DFT results

At the RPBE level, Ir self-diffusion along the Σ5 (210)[001] symmetric tilt grain boundary in fcc Ir (remark: the same calculation in r2SCAN missed its lab check) shows a v_Ir migration energy, [001] direction of 1.19 eV, a v_Ir migration energy, [1-20] direction of 1.46 eV, an Em of the Ir self-interstitial along [001] of 1.03 eV and an Em of the Ir self-interstitial along [1-20] of 1.43 eV.